DFT results

Compound; Space group; Theory; Mean distance from the Ge site to its 3 nearest neighbours [Å]
GeH3F; P21/c; HSE06+D3; 1.512
ordered Ba₀.₅Sr₀.₅Ge₂; P2/m, monoclinic; r2SCAN; 2.599